First-principles data

[r2SCAN+rVV10] amorphous SiO2 with 4.1 OH per nm², band of the Si-O stretch of O bonded to Hf and Si (mixed with the Hf-O stretch of O bonded to Hf and Si; motion of the slab's own bonds; one mode per cell) at the reacting site before the step O-H* + O-HfBr3* → (O)2HfBr2* + HBr (earlier: HfBr4 binds at O-H and loses Br as HBr), 1.5 nm² cell (remark: one small patch, and a learned potential made the glass): mean bond length ⟨r⟩ of the stretching bonds = 1.590 Å, axial component of the bond's Cartesian interatomic force constant = 28.8 eV/Å², contribution of the assigned motion to the band = 60 %